DFT results

compound, space group, functional, volume [Å3/atom]
SnPtS3Se, "Pm, monoclinic", r²SCAN+rVV10, 22